At the binary-encounter-Bethe (BEB) theory on G0W0 levels//ωB97X-D3(BJ) level, gaseous CoF3 (name: cobalt trifluoride) (remark: not checked against measurements) shows an electron-impact ionisation rate coefficient for Maxwellian electrons at kT = 2 eV of 1.9e-17 m³/s, an electron-impact ionisation rate coefficient for Maxwellian electrons at kT = 3 eV of 3.1e-16 m³/s, an electron-impact ionisation rate coefficient for Maxwellian electrons at kT = 5 eV of 3.6e-15 m³/s and an electron-impact ionisation rate coefficient for Maxwellian electrons at kT = 10 eV of 2.8e-14 m³/s.

At the r2SCAN level, the H-decorated V_O near the interface between the (001) face of monoclinic HfO2 and amorphous SiO2 (1.5 Å from interface 1 in m-HfO2) (remark: one site in one model; the defect moves or rebonds away from this site; its rebonding leaves an atom further out short of a bond; includes a wider rearrangement of the stack; not checked against measurements) shows a binding energy (positive if bound) relative to interstitial H 4.7 Å into the monoclinic HfO2 (Fermi level at the CBM of monoclinic HfO2) of 0.63 eV.

At the RPBE level, the RuAl(110)/O-terminated α-quartz SiO2(0001) coincidence interface with Co substituted on Al sites (one impurity atom per 1.26 nm², near-coincidence match of 10:6 surface cells, in-plane rotation 0°, misfit accommodated by straining SiO2 1.1% and -1%) (remark: not checked against measurements; an idealized interface, with no sites tried inside the SiO2; the partner has distorted; the host has moments that may be an artifact; the interface was relaxed in a higher electronic state) shows a segregation energy at the most stable site, relative to a substitutional site in bulk RuAl (negative = favorable segregation) of -0.33 eV.

At the optB88-vdW on rev-vdW-DF2 geometries level, an ordered monolayer of the carboxylic acid C12H25NO2 (R-COOH → RCOO* + H*, R = 11-aminoundecyl, H* on a surface anion) on uncoated GaN(10-10) substrate (grafting density 2.43 molecules/nm², 2 per simulation cell) (remark: this kind of calculation missed its lab check; such changes were mostly too negative) shows a Φ_coated − Φ_uncoated (step in E_vac at zero band bending) of -1.24 eV.